Relaxed structures from a DFT study of interstitial Fe in GaAlSb2 (P-4m2)

They can include metastable forms and reference structures, such as a clean host or a free molecule. Learned potentials proposed many of the starting structures, and made any amorphous part.

A periodic cell (Al12FeGa12Sb24, atomic moments summing to 2 μB), relaxed in r2SCAN+rVV10 with forces of up to 0.11 eV/Å left:
49
Lattice="-4.3383 -8.6766 -6.1288 4.3383 -8.6766 6.1288 -8.6766 4.3383 6.1288" pbc="T T T"
Al -2.276 -10.83 -3.152
Al -2.295 -6.53 -3.139
Al -6.669 -6.333 -3.033
Sb -2.26 -13.011 -1.63
Sb -6.589 -8.667 -1.628
Sb -2.228 -8.681 -1.604
Sb -2.292 -4.356 -1.609
Sb -6.514 -4.243 -1.473
Ga -4.386 -8.669 -0.077
Ga -0.057 -8.693 -0.056
Ga -0.117 -4.37 -0.097
Ga -4.351 -12.997 0.008
Ga -4.352 -4.353 0.05
Ga -8.692 -4.319 0.012
Sb -0.165 -15.186 1.426
Sb -0.132 -2.162 1.408
Ga -2.261 0.062 1.356
Sb -0.074 -10.869 1.454
Sb -4.347 -10.807 1.491
Sb -8.75 -6.523 1.464
Sb -4.377 -6.548 1.521
Sb -0.082 -6.511 1.452
Sb -4.431 -2.156 1.474
Sb -8.77 -2.146 1.492
Al 2.103 -10.864 2.982
Al -6.541 -10.814 2.982
Al -6.579 -6.525 3.024
Al -6.587 -2.185 3.03
Al -2.185 -10.772 3.081
Al -2.195 -6.569 3.087
Al -2.31 -2.297 3.06
Sb -6.416 -12.997 4.49
Sb 2.049 -8.672 4.474
Sb -6.599 0.001 4.543
Sb -6.525 -8.689 4.562
Sb -6.564 -4.355 4.553
Sb -2.191 -4.399 4.628
Sb -1.985 -8.674 4.711
Ga -8.756 -8.659 6.009
Ga -4.29 -8.684 6.046
Ga -4.399 -4.36 6.098
Ga -4.429 -0.002 6.052
Fe 0.127 -8.678 6.198
Sb -4.4 -6.532 7.6
Sb -0.083 -6.513 7.588
Sb -4.377 -2.162 7.573
Al -2.233 -6.513 9.134
Al -6.561 -2.16 9.088
Ga -4.318 -4.35 11.949

A periodic cell (Al12FeGa12Sb24, atomic moments summing to 2.3 μB), relaxed in r2SCAN+rVV10 with forces of up to 0.24 eV/Å left:
49
Lattice="-4.3383 -8.6766 -6.1288 4.3383 -8.6766 6.1288 -8.6766 4.3383 6.1288" pbc="T T T"
Al -2.222 -10.862 -3.076
Al -2.211 -6.505 -3.087
Al -6.491 -6.528 -3.024
Sb -2.207 -8.678 -1.559
Fe -4.344 -6.409 -1.647
Sb -6.574 -4.33 -1.554
Sb -2.184 -4.326 -1.59
Sb -2.197 -13.025 -1.537
Sb -6.572 -8.718 -1.539
Ga -4.375 -4.385 -0.05
Ga -0.023 -13.024 -0.006
Ga -4.385 -8.666 -0.02
Ga -0.04 -8.677 -0.013
Ga -8.721 -4.358 0.01
Ga -0.037 -4.375 -0.024
Ga -0.021 -0.028 -0.017
Sb -0.03 -15.203 1.499
Sb -0.027 -10.851 1.497
Sb -4.355 -10.844 1.495
Sb -8.722 -6.525 1.521
Sb -4.373 -6.527 1.54
Sb -0.022 -6.522 1.51
Sb -8.711 -2.184 1.514
Sb -4.355 -2.222 1.482
Sb -0.028 -2.201 1.489
Al -6.524 -10.852 3.048
Al -2.184 -10.843 3.042
Al -6.525 -2.201 3.038
Al -2.186 -2.21 3.039
Al -6.555 -6.526 3.06
Al -2.181 -6.528 3.059
Al 2.148 -6.517 3.06
Sb -6.529 -13.026 4.58
Sb -6.532 -8.692 4.591
Sb -2.182 -8.692 4.597
Sb 2.144 -8.684 4.589
Sb -6.541 -4.354 4.59
Sb -2.184 -4.365 4.596
Sb -6.533 -0.028 4.576
Ga -4.36 -8.694 6.116
Ga -0.016 -8.697 6.131
Ga -4.362 -4.36 6.112
Ga -0.015 -4.365 6.137
Ga -4.392 -0.018 6.144
Sb -4.347 -6.522 7.634
Sb -4.364 -2.196 7.642
Sb 0.009 -6.535 7.667
Al -6.531 -6.491 9.153
Al -2.18 -6.524 9.182

A periodic cell (Al12FeGa12Sb24, charge -2, atomic moments summing to 1.9 μB), relaxed in r2SCAN+rVV10 with forces of up to 0.26 eV/Å left:
49
Lattice="-4.3383 -8.6766 -6.1288 4.3383 -8.6766 6.1288 -8.6766 4.3383 6.1288" pbc="T T T"
Al -2.203 -10.696 -2.986
Al -6.52 -6.404 -2.996
Sb -2.23 -4.595 -1.712
Sb -2.161 -12.967 -1.538
Sb -6.466 -8.626 -1.529
Sb -6.587 -4.285 -1.399
Sb -2.188 -8.623 -1.348
Ga -0.143 -4.377 -0.11
Ga -4.268 -4.27 -0.061
Ga -4.318 -12.974 0.018
Ga -0.026 -12.921 0.034
Ga -4.366 -8.61 0.112
Ga 0.003 -8.626 0.113
Ga -12.894 -4.216 0.15
Ga -8.788 -4.142 0.171
Fe -10.838 -5.376 0.821
Sb -8.684 -6.58 1.526
Sb -0.007 -2.31 1.521
Sb -4.315 -2.132 1.528
Sb -0.005 -15.015 1.627
Sb -4.348 -10.81 1.573
Sb 0.02 -10.8 1.593
Sb -4.365 -6.403 1.572
Sb 0.025 -6.44 1.561
Sb -8.699 -1.934 1.641
Al -10.84 -3.481 2.214
Al -6.531 -10.757 3.083
Al -2.173 -10.836 3.126
Al -2.162 -6.454 3.079
Al 2.181 -6.515 3.13
Al -6.537 -6.409 3.106
Al -6.483 -2.084 3.078
Al -2.137 -2.102 3.065
Al 2.177 -10.925 3.187
Sb -6.453 -12.971 4.477
Sb -6.518 -8.598 4.628
Sb -2.125 -8.624 4.617
Sb -2.164 -4.278 4.621
Sb -6.541 -4.25 4.64
Sb -6.515 0.061 4.631
Sb 2.285 -8.703 4.654
Ga -4.315 -8.567 6.124
Ga 0.084 -8.644 6.129
Ga -4.341 -4.298 6.149
Ga -4.311 -0.019 6.108
Sb 0.027 -6.481 7.657
Sb -4.37 -6.444 7.667
Sb -4.352 -2.149 7.663
Al -2.164 -6.493 9.15

A periodic cell (Al12FeGa12Sb24, charge -1, atomic moments summing to 2.6 μB), relaxed in r2SCAN+rVV10 with forces of up to 0.21 eV/Å left:
49
Lattice="-4.3383 -8.6766 -6.1288 4.3383 -8.6766 6.1288 -8.6766 4.3383 6.1288" pbc="T T T"
Ga -4.316 -8.516 -5.992
Al -2.183 -10.726 -2.991
Al -6.521 -6.426 -2.999
Sb -2.221 -4.611 -1.726
Sb -2.168 -12.983 -1.539
Sb -6.477 -8.625 -1.5
Sb -2.181 -8.631 -1.386
Sb -6.532 -4.293 -1.433
Ga -0.163 -4.36 -0.111
Ga -4.236 -4.256 -0.062
Ga -4.32 -12.973 0.017
Ga -0.032 -12.912 0.029
Ga -4.351 -8.61 0.097
Ga 0.004 -8.624 0.092
Ga -8.701 -4.16 0.152
Fe -10.851 -5.398 0.768
Sb -8.62 -6.568 1.549
Sb -4.343 -6.398 1.547
Sb 0.015 -6.432 1.541
Sb -0.051 -2.266 1.511
Sb -4.329 -2.134 1.543
Sb -0.01 -15.009 1.625
Sb -4.329 -10.81 1.565
Sb 0.031 -10.791 1.587
Sb -8.688 -1.972 1.64
Al -10.853 -3.436 2.208
Al -2.156 -10.826 3.118
Al -6.508 -10.736 3.075
Al -2.159 -6.463 3.076
Al 2.166 -6.51 3.112
Al -6.474 -6.425 3.134
Al -6.484 -2.09 3.101
Al -2.172 -2.108 3.104
Al 2.169 -10.935 3.201
Sb -6.487 -12.959 4.503
Sb 2.222 -8.691 4.628
Sb -2.138 -8.628 4.624
Sb -6.524 -4.258 4.648
Sb -2.163 -4.295 4.626
Sb -6.537 0.07 4.647
Sb -6.51 -8.607 4.654
Ga -4.311 -8.581 6.146
Ga 0.051 -8.643 6.146
Ga -4.334 -0.017 6.117
Ga -4.333 -4.307 6.16
Sb -4.379 -6.453 7.689
Sb 0.024 -6.47 7.661
Sb -4.345 -2.149 7.674
Al -2.166 -6.491 9.16

A periodic cell (Al24FeGa24Sb48, charge +2, atomic moments summing to 3.5 μB), relaxed in r2SCAN+rVV10 with forces of up to 0.13 eV/Å left:
97
Lattice="8.6766 0 -12.2576 4.3383 13.0149 -6.1288 8.6766 4.3383 12.2576" pbc="T T T"
Fe 12.923 13.037 -15.383
Sb 10.857 8.692 -13.785
Sb 15.187 13.022 -13.766
Sb 10.812 13.029 -13.714
Ga 13.018 8.68 -12.257
Ga 13.013 13.032 -12.187
Sb 8.694 2.236 -10.771
Sb 13.016 6.52 -10.734
Sb 8.68 6.554 -10.726
Sb 8.678 10.846 -10.735
Sb 13.02 10.84 -10.725
Sb 17.351 15.207 -10.739
Al 10.878 2.199 -9.197
Al 10.855 6.515 -9.193
Al 10.848 10.848 -9.19
Al 15.189 10.855 -9.183
Al 15.192 15.177 -9.185
Sb 6.511 4.344 -7.655
Sb 6.534 8.678 -7.666
Sb 10.841 8.682 -7.65
Sb 15.182 8.684 -7.656
Sb 6.518 13.012 -7.65
Sb 10.851 13.019 -7.659
Sb 10.845 4.351 -7.649
Sb 15.181 13.019 -7.641
Ga 8.68 4.352 -6.133
Ga 13.029 4.35 -6.142
Ga 8.684 8.674 -6.117
Ga 13.018 8.678 -6.135
Ga 8.693 13.015 -6.136
Ga 13.011 13.017 -6.125
Ga 17.34 13.012 -6.112
Sb 4.335 2.202 -4.594
Sb 8.681 2.206 -4.592
Sb 4.343 6.486 -4.595
Sb 8.677 6.514 -4.604
Sb 13.011 6.514 -4.612
Sb 4.358 10.776 -4.646
Sb 13.004 10.848 -4.615
Sb 17.348 10.845 -4.605
Sb 8.684 10.858 -4.611
Sb 13.014 15.195 -4.616
Sb 17.351 15.202 -4.613
Al 6.509 2.173 -3.058
Al 6.517 6.511 -3.062
Al 10.849 6.509 -3.07
Al 15.185 6.501 -3.085
Al 6.526 10.824 -3.076
Al 10.85 10.837 -3.065
Al 15.17 10.852 -3.083
Al 19.51 10.858 -3.073
Al 15.177 15.177 -3.076
Al 19.509 15.189 -3.082
Sb 2.182 4.34 -1.528
Sb 6.502 4.346 -1.523
Sb 10.833 4.342 -1.538
Sb 15.163 4.34 -1.528
Sb 6.504 8.68 -1.518
Sb 10.841 8.677 -1.527
Sb 15.138 8.674 -1.546
Sb 10.865 13.017 -1.543
Sb 15.174 13.015 -1.537
Ga 17.321 8.824 -0.098
Ga 4.345 4.348 0.009
Ga 8.676 4.344 -0.006
Ga 12.987 4.338 -0.019
Ga 8.683 8.68 -0.01
Ga 12.994 8.685 0.007
Ga 8.759 13.021 0.033
Ga 13.017 13.014 -0.007
Ga 17.338 13.04 -0.037
Sb 4.35 2.169 1.512
Sb 8.672 6.52 1.509
Sb 13.009 6.503 1.509
Sb 8.668 10.846 1.517
Sb 13.007 10.857 1.521
Sb 13.011 15.188 1.506
Al 10.837 6.527 3.047
Al 10.836 10.843 3.05
Al 15.17 10.844 3.049
Al 10.851 15.187 3.05
Al 6.517 2.175 3.059
Al 6.514 6.52 3.057
Al 15.155 6.529 3.051
Al 15.165 15.187 3.051
Sb 6.501 4.347 4.586
Sb 10.799 4.348 4.569
Sb 10.837 8.685 4.593
Sb 10.806 13.018 4.587
Ga 13.001 12.88 6.022
Ga 8.65 4.343 6.122
Ga 8.671 8.684 6.117
Ga 12.997 8.678 6.1
Ga 12.858 4.36 6.189
Sb 8.674 6.517 7.638
Al 10.822 6.506 9.189
Ga 8.662 4.333 12.215

A periodic cell (Al24FeGa24Sb48, charge +2, atomic moments summing to 3.6 μB), relaxed in r2SCAN+rVV10 with forces of up to 0.15 eV/Å left:
97
Lattice="8.6766 0 -12.2576 4.3383 13.0149 -6.1288 8.6766 4.3383 12.2576" pbc="T T T"
Fe 12.912 13.035 -15.391
Sb 10.859 8.695 -13.783
Sb 15.184 13.022 -13.771
Sb 10.809 13.025 -13.71
Ga 13.019 8.674 -12.253
Ga 13.011 13.026 -12.187
Sb 8.697 2.238 -10.777
Sb 8.678 6.543 -10.723
Sb 13.018 6.512 -10.732
Sb 8.679 10.834 -10.727
Sb 13.019 10.831 -10.725
Sb 17.346 15.206 -10.738
Al 10.875 2.204 -9.2
Al 10.856 6.518 -9.193
Al 10.85 10.854 -9.187
Al 15.188 10.859 -9.182
Al 15.189 15.184 -9.185
Sb 6.518 4.334 -7.654
Sb 6.53 8.685 -7.663
Sb 10.845 8.684 -7.652
Sb 15.183 8.685 -7.657
Sb 6.518 13.02 -7.652
Sb 10.851 13.021 -7.655
Sb 10.844 4.352 -7.65
Sb 15.184 13.024 -7.644
Ga 8.683 4.352 -6.13
Ga 13.023 4.351 -6.14
Ga 8.686 8.677 -6.119
Ga 13.02 8.678 -6.135
Ga 8.69 13.018 -6.136
Ga 13.015 13.018 -6.127
Ga 17.341 13.013 -6.111
Sb 4.338 2.195 -4.598
Sb 8.68 2.199 -4.596
Sb 4.339 6.487 -4.592
Sb 8.679 6.512 -4.605
Sb 13.012 6.511 -4.615
Sb 4.359 10.789 -4.646
Sb 13.007 10.846 -4.619
Sb 17.343 10.841 -4.607
Sb 8.689 10.857 -4.614
Sb 13.014 15.19 -4.618
Sb 17.349 15.2 -4.615
Al 6.51 2.174 -3.057
Al 6.517 6.512 -3.062
Al 10.851 6.511 -3.071
Al 15.185 6.505 -3.085
Al 6.533 10.824 -3.074
Al 10.853 10.839 -3.064
Al 15.17 10.855 -3.08
Al 19.506 10.863 -3.073
Al 15.177 15.179 -3.075
Al 19.505 15.191 -3.079
Sb 2.189 4.345 -1.533
Sb 6.504 4.344 -1.523
Sb 10.833 4.345 -1.537
Sb 15.161 4.344 -1.529
Sb 6.502 8.678 -1.518
Sb 10.844 8.673 -1.526
Sb 15.141 8.674 -1.547
Sb 10.857 13.019 -1.546
Sb 15.175 13.016 -1.536
Ga 17.329 8.82 -0.103
Ga 4.346 4.347 0.01
Ga 8.676 4.342 -0.006
Ga 12.99 4.338 -0.017
Ga 8.682 8.676 -0.011
Ga 12.999 8.684 0.009
Ga 8.745 13.025 0.031
Ga 13.015 13.016 -0.008
Ga 17.342 13.034 -0.032
Sb 4.351 2.165 1.512
Sb 8.674 6.513 1.508
Sb 13.006 6.497 1.508
Sb 8.662 10.84 1.513
Sb 13.006 10.855 1.518
Sb 13.008 15.186 1.506
Al 15.16 6.52 3.047
Al 10.835 10.848 3.05
Al 10.85 15.193 3.05
Al 6.516 2.182 3.06
Al 6.515 6.524 3.058
Al 10.837 6.526 3.051
Al 15.17 10.842 3.054
Al 15.163 15.193 3.053
Sb 10.803 4.345 4.571
Sb 6.5 4.352 4.589
Sb 10.834 8.686 4.595
Sb 10.804 13.025 4.586
Ga 12.998 12.889 6.029
Ga 8.651 4.342 6.124
Ga 8.67 8.681 6.12
Ga 13.002 8.677 6.102
Ga 12.863 4.347 6.196
Sb 8.672 6.512 7.636
Al 10.823 6.512 9.186
Ga 8.664 4.341 12.211

A periodic cell (Al24FeGa24Sb48, atomic moments summing to 2.3 μB), relaxed in r2SCAN+rVV10:
97
Lattice="8.6766 0 -12.2576 4.3383 13.0149 -6.1288 8.6766 4.3383 12.2576" pbc="T T T"
Al 10.847 10.843 -15.321
Sb 10.849 8.678 -13.785
Sb 10.842 13.014 -13.784
Sb 15.183 13.018 -13.788
Ga 8.685 8.679 -12.265
Ga 13.018 8.675 -12.263
Ga 13.014 13.015 -12.265
Sb 8.672 2.171 -10.744
Sb 8.668 6.509 -10.742
Sb 13.007 6.505 -10.742
Sb 8.676 10.846 -10.733
Sb 13.008 10.844 -10.743
Sb 17.351 15.193 -10.742
Al 10.839 2.172 -9.201
Al 10.837 6.51 -9.2
Al 15.179 10.829 -9.207
Al 10.849 10.85 -9.189
Sb 6.498 4.338 -7.663
Sb 10.843 4.341 -7.66
Sb 6.494 8.678 -7.654
Sb 10.838 8.677 -7.657
Sb 15.18 8.667 -7.668
Sb 6.512 13.016 -7.658
Sb 15.178 13.02 -7.708
Sb 10.873 13.017 -7.633
Ga 8.67 4.341 -6.143
Ga 13.014 4.343 -6.139
Ga 8.667 8.677 -6.134
Ga 13.018 8.672 -6.146
Ga 8.683 13.013 -6.131
Ga 13.046 13.022 -6.113
Ga 17.313 13.016 -6.12
Sb 4.341 2.159 -4.608
Sb 8.671 2.174 -4.619
Sb 4.33 6.504 -4.61
Sb 8.668 6.508 -4.615
Sb 13.015 6.511 -4.614
Sb 4.334 10.844 -4.612
Sb 8.672 10.844 -4.607
Sb 13.008 10.825 -4.599
Sb 17.349 10.82 -4.604
Fe 15.175 13.012 -4.636
Sb 13.001 15.218 -4.602
Sb 17.357 15.214 -4.61
Al 6.512 2.166 -3.065
Al 10.84 2.195 -3.081
Al 6.5 6.51 -3.072
Al 10.841 6.527 -3.081
Al 15.183 6.518 -3.07
Al 6.502 10.848 -3.07
Al 10.836 10.859 -3.059
Al 15.18 10.863 -3.084
Al 19.519 10.852 -3.063
Al 15.181 15.157 -3.099
Sb 2.166 4.338 -1.531
Sb 6.505 4.34 -1.533
Sb 15.188 4.345 -1.534
Sb 10.846 4.357 -1.542
Sb 6.507 8.678 -1.531
Sb 10.847 8.686 -1.528
Sb 15.181 8.694 -1.536
Sb 10.833 13.02 -1.52
Sb 15.18 13.015 -1.528
Ga 0.003 0 -0.005
Ga 4.336 4.337 -0.009
Ga 8.682 4.354 -0.023
Ga 13.011 4.356 -0.023
Ga 8.677 8.677 -0.009
Ga 13.018 8.68 -0.004
Ga 17.348 8.679 -0.01
Ga 8.666 13.016 0.005
Ga 13.002 13.013 -0.006
Ga 17.343 17.346 -0.01
Sb 4.333 2.17 1.517
Sb 8.676 6.51 1.515
Sb 13.008 6.511 1.519
Sb 8.674 10.841 1.517
Sb 13.004 10.848 1.523
Sb 13.007 15.178 1.523
Al 6.503 6.498 3.049
Al 6.494 2.166 3.069
Al 10.841 6.49 3.062
Al 15.18 6.504 3.057
Al 10.835 10.843 3.07
Al 15.176 10.85 3.059
Al 10.835 15.182 3.068
Al 15.179 15.183 3.06
Sb 6.508 4.339 4.602
Sb 10.841 4.308 4.588
Sb 10.845 8.664 4.598
Sb 10.809 13.014 4.621
Ga 8.68 4.331 6.125
Ga 8.667 8.664 6.109
Ga 13.012 8.67 6.129
Ga 12.997 13.011 6.127
Sb 8.673 6.504 7.644
Al 10.844 6.508 9.184

A periodic cell (Al24FeGa24Sb48, charge +1, atomic moments summing to 2.9 μB), relaxed in r2SCAN+rVV10:
97
Lattice="8.6766 0 -12.2576 4.3383 13.0149 -6.1288 8.6766 4.3383 12.2576" pbc="T T T"
Sb 10.849 8.683 -13.788
Sb 10.851 13.021 -13.8
Sb 15.188 13.015 -13.79
Ga 8.782 4.343 -12.273
Ga 13.013 8.679 -12.259
Ga 13.02 13.019 -12.271
Sb 8.692 6.531 -10.751
Sb 8.693 2.154 -10.748
Sb 13.012 6.509 -10.74
Sb 8.681 10.856 -10.741
Sb 13.016 10.851 -10.746
Sb 17.35 15.18 -10.738
Al 10.859 2.18 -9.182
Al 10.857 6.503 -9.182
Al 10.852 10.847 -9.201
Al 15.182 10.849 -9.2
Al 15.18 15.179 -9.2
Sb 6.508 8.67 -7.672
Sb 10.849 8.68 -7.657
Sb 15.182 8.679 -7.661
Sb 6.51 13.009 -7.662
Sb 10.849 13.012 -7.657
Sb 15.181 13.014 -7.657
Sb 6.502 4.338 -7.649
Sb 10.859 4.342 -7.647
Ga 8.694 4.336 -6.134
Ga 13.028 4.339 -6.12
Ga 8.678 8.674 -6.143
Ga 13.019 8.676 -6.134
Ga 8.679 13.013 -6.139
Ga 13.018 13.013 -6.13
Ga 17.344 13.011 -6.132
Sb 4.343 2.164 -4.612
Sb 8.672 2.168 -4.615
Sb 4.342 6.508 -4.616
Sb 8.669 6.507 -4.618
Sb 13.022 6.513 -4.603
Sb 4.338 10.839 -4.614
Sb 8.672 10.843 -4.619
Sb 13.022 10.841 -4.608
Sb 17.34 10.844 -4.604
Sb 13.009 15.181 -4.609
Sb 17.349 15.181 -4.609
Al 6.51 2.168 -3.066
Al 6.505 6.507 -3.069
Al 10.843 6.485 -3.084
Al 6.507 10.848 -3.074
Al 10.845 10.864 -3.086
Al 15.179 10.858 -3.05
Al 19.519 10.868 -3.085
Al 15.177 15.202 -3.074
Al 19.521 15.187 -3.077
Al 15.181 6.497 -3.048
Sb 2.213 4.342 -1.567
Sb 10.791 8.675 -1.568
Sb 6.511 4.34 -1.531
Sb 10.84 4.331 -1.528
Sb 15.183 4.324 -1.532
Sb 6.497 8.679 -1.532
Sb 15.176 8.678 -1.492
Sb 10.843 13.019 -1.531
Sb 15.181 13.032 -1.533
Ga 4.354 4.337 0.006
Ga 8.674 4.333 -0.001
Ga 13.016 4.317 -0.022
Ga 8.652 8.674 0.007
Ga 12.896 8.677 -0.013
Ga 8.677 13.015 -0.006
Ga 13.018 13.038 -0.022
Ga 17.348 13.046 -0.026
Fe 15.188 8.679 1.325
Sb 4.335 2.164 1.516
Sb 8.675 6.503 1.52
Sb 12.995 6.492 1.511
Sb 8.677 10.847 1.517
Sb 12.999 10.862 1.511
Sb 13.012 15.185 1.522
Al 6.503 2.175 3.061
Al 6.505 6.508 3.062
Al 10.829 6.517 3.079
Al 15.184 6.517 3.05
Al 10.831 10.836 3.076
Al 15.186 10.835 3.051
Al 10.84 15.168 3.056
Al 15.186 15.182 3.051
Sb 6.507 4.341 4.602
Sb 10.846 4.345 4.608
Sb 10.829 8.677 4.615
Sb 10.842 13.008 4.607
Ga 8.671 4.338 6.127
Ga 13.023 4.342 6.115
Ga 8.658 8.674 6.136
Ga 12.991 8.673 6.131
Ga 13.018 13.011 6.115
Ga 13.011 17.331 6.107
Sb 8.664 6.505 7.655
Al 10.842 6.489 9.174

A periodic cell (Al24FeGa24Sb48, charge +1, atomic moments summing to 2.9 μB), relaxed in r2SCAN+rVV10:
97
Lattice="8.6766 0 -12.2576 4.3383 13.0149 -6.1288 8.6766 4.3383 12.2576" pbc="T T T"
Al 10.84 6.524 -15.313
Al 10.848 10.831 -15.314
Sb 10.857 8.681 -13.77
Sb 10.843 13.014 -13.792
Sb 15.179 13.016 -13.791
Ga 8.687 4.337 -12.254
Ga 13.025 8.678 -12.251
Ga 8.687 13.012 -12.259
Ga 13.014 13.01 -12.271
Ga 8.704 8.676 -12.245
Sb 8.68 2.172 -10.737
Sb 8.676 6.508 -10.733
Sb 13.006 6.511 -10.74
Sb 8.677 10.854 -10.731
Sb 13.019 10.857 -10.738
Sb 17.346 15.186 -10.737
Al 6.513 2.169 -9.197
Al 10.848 2.168 -9.198
Al 6.512 6.502 -9.192
Al 10.847 6.505 -9.194
Al 6.51 10.846 -9.193
Al 10.855 10.831 -9.2
Al 15.182 10.824 -9.196
Sb 6.512 4.335 -7.653
Sb 10.839 4.337 -7.659
Sb 6.518 8.677 -7.658
Sb 10.84 8.675 -7.652
Sb 15.176 8.665 -7.665
Sb 6.517 13.017 -7.655
Sb 10.841 13.014 -7.665
Sb 15.198 13.014 -7.653
Ga 13.017 8.648 -6.153
Ga 17.45 13.025 -6.208
Ga 4.347 4.332 -6.13
Ga 8.679 4.334 -6.129
Ga 13.005 4.335 -6.139
Ga 4.367 8.677 -6.122
Ga 8.678 8.671 -6.128
Ga 8.678 13.014 -6.12
Ga 12.974 13.017 -6.113
Fe 15.19 13 -4.674
Sb 4.338 2.167 -4.607
Sb 8.677 2.161 -4.613
Sb 4.322 6.507 -4.613
Sb 8.66 6.507 -4.61
Sb 13.008 6.503 -4.608
Sb 8.668 10.844 -4.609
Sb 12.989 10.812 -4.605
Sb 4.329 10.854 -4.612
Sb 17.338 10.873 -4.625
Sb 12.991 15.227 -4.609
Sb 17.35 15.174 -4.624
Al 2.172 2.166 -3.068
Al 6.513 2.175 -3.075
Al 10.84 2.185 -3.067
Al 6.494 6.507 -3.067
Al 10.833 6.519 -3.08
Al 15.181 6.494 -3.078
Al 6.499 10.844 -3.067
Al 10.822 15.178 -3.054
Al 15.16 15.179 -3.059
Al 15.148 10.832 -3.043
Al 10.818 10.852 -3.048
Sb 2.16 4.341 -1.536
Sb 6.499 4.338 -1.529
Sb 15.184 4.338 -1.513
Sb 10.843 4.356 -1.542
Sb 6.501 8.678 -1.53
Sb 10.837 8.678 -1.523
Sb 15.197 8.658 -1.524
Sb 10.827 13.018 -1.518
Sb 15.186 13.012 -1.502
Ga 0.01 0.004 -0.004
Ga 4.331 4.347 -0.011
Ga 12.997 4.349 -0.016
Ga 8.68 4.369 -0.032
Ga 8.664 8.675 -0.005
Ga 13.012 8.672 -0.012
Ga 8.659 13.017 -0.003
Ga 12.985 13.017 0.002
Sb 4.335 2.182 1.511
Sb 8.67 6.514 1.522
Sb 13.018 6.513 1.524
Sb 13.025 10.843 1.514
Sb 8.671 10.852 1.516
Sb 13.022 15.197 1.515
Al 10.846 10.814 3.041
Al 10.845 15.203 3.045
Al 6.497 6.499 3.051
Al 10.84 6.508 3.056
Sb 6.5 4.341 4.6
Sb 10.858 4.343 4.601
Sb 10.845 8.672 4.618
Sb 10.915 13.008 4.555
Ga 8.675 4.343 6.11
Ga 8.656 8.672 6.114
Sb 8.681 6.511 7.649

A periodic cell (Al12FeGa12Sb24, charge +1, atomic moments summing to 2.9 μB), relaxed in r2SCAN+rVV10 with forces of up to 0.23 eV/Å left:
49
Lattice="-4.3383 -8.6766 -6.1288 4.3383 -8.6766 6.1288 -8.6766 4.3383 6.1288" pbc="T T T"
Al -6.513 -6.504 -3.054
Sb -2.178 -12.906 -1.463
Sb -6.505 -8.673 -1.518
Sb -2.162 -8.627 -1.517
Sb -6.496 -4.329 -1.535
Sb -2.16 -4.301 -1.514
Ga -4.355 -12.999 0.048
Ga -4.336 -8.673 0.003
Ga -8.661 -4.355 -0.008
Ga -12.988 -4.338 0.01
Ga -4.335 -4.324 -0.002
Sb -0.001 -15.187 1.534
Sb -0.007 -10.853 1.542
Sb -4.366 -10.827 1.535
Sb -8.674 -6.526 1.504
Sb -4.32 -6.501 1.506
Sb 0.036 -6.499 1.539
Sb -8.686 -2.187 1.507
Sb -4.33 -2.16 1.513
Sb 0.012 -2.167 1.532
Al -6.501 -6.543 3.03
Al -6.511 -2.132 3.03
Al -6.541 -10.877 3.071
Al -2.198 -10.827 3.084
Al -2.172 -6.516 3.067
Al -10.824 -6.449 3.06
Al -10.838 -2.123 3.066
Al -2.167 -2.141 3.059
Al 2.149 -6.381 3.176
Sb -6.525 -4.339 4.515
Sb -6.498 -13.027 4.605
Sb -6.531 -8.69 4.576
Sb -2.18 -8.665 4.606
Sb 2.181 -8.623 4.599
Sb -2.144 -4.321 4.588
Sb -6.513 0.008 4.581
Ga -8.658 -8.686 6.142
Ga -4.37 -8.722 6.092
Ga -0.015 -8.677 6.124
Ga -8.658 -4.365 6.111
Ga -4.331 -4.404 6.055
Ga -8.654 0.011 6.127
Ga -4.357 -0.018 6.11
Fe -6.386 -4.185 7.55
Sb -4.336 -6.555 7.632
Sb 0.007 -6.513 7.646
Sb -4.399 -2.187 7.661
Al -6.495 -6.477 9.19
Al -2.162 -6.497 9.188

A periodic cell (Al12FeGa12Sb24, charge +1, atomic moments summing to 2.9 μB), relaxed in r2SCAN+rVV10:
49
Lattice="-4.3383 -8.6766 -6.1288 4.3383 -8.6766 6.1288 -8.6766 4.3383 6.1288" pbc="T T T"
Al -2.183 -10.839 -3.07
Al -6.491 -6.518 -3.07
Sb -2.164 -13.016 -1.559
Sb -6.501 -8.694 -1.561
Sb -2.125 -4.335 -1.595
Sb -2.18 -8.679 -1.542
Sb -6.515 -4.339 -1.521
Ga -4.318 -13.009 -0.016
Ga -4.352 -8.703 -0.023
Ga -0.025 -8.686 -0.015
Ga -8.8 -4.34 -0.037
Ga -4.234 -4.333 -0.041
Fe -6.501 -4.338 1.282
Sb 0.005 -15.168 1.492
Sb -4.326 -10.853 1.512
Sb -0.007 -10.853 1.502
Sb -8.702 -6.521 1.475
Sb -4.326 -6.516 1.488
Sb -0.002 -6.512 1.488
Sb -8.689 -2.157 1.479
Sb 0.009 -2.173 1.484
Sb -4.315 -2.15 1.477
Al -6.51 -10.826 3.02
Al -6.516 -6.491 3.027
Al -2.157 -6.482 3.047
Al -10.855 -2.195 3.043
Al -6.5 -2.19 3.023
Al -2.149 -2.19 3.045
Al -2.163 -10.829 3.065
Sb -6.567 -13.009 4.538
Sb -6.513 -8.666 4.561
Sb -2.17 -8.652 4.571
Sb 2.163 -8.668 4.574
Sb -6.514 -4.338 4.586
Sb -2.152 -4.334 4.59
Sb -6.509 -0.007 4.552
Ga -8.678 -8.665 6.097
Ga -4.337 -8.653 6.079
Ga 4.311 -8.669 6.119
Ga -0.005 -8.641 6.09
Ga -4.317 -4.341 6.105
Ga -8.661 -0.007 6.107
Ga -4.336 -0.028 6.074
Sb -4.341 -6.507 7.622
Sb 0.02 -6.495 7.637
Sb -4.348 -2.175 7.62
Al -2.164 -6.516 9.149
Al -6.512 -6.482 9.157
Al -6.514 -2.166 9.165
